Simulation summary

compound	case	functional	remark	d(Ru–O) of the new bond in the product [angstrom]	d(O–Si) of the new bond in the product [angstrom]
amorphous SiO$_{2}$ surface with a Si-CH$_{3}$ density of 4.1 nm⁻²	reaction RuO4 → RuO4* (with its Ru=O added across a bond of the surface's Si, which opens), 1.45 nm² of surface per supercell	r²SCAN+rVV10	may include the release of crowding strain; one patch of a glass that a learned potential made; the slab may have a lower form	1.94	1.63